Computed values

When Cs4SnPb3I12 (Im-3m) is calculated with DFT-PBEsol, the CBM effective mass is 0.13 m0.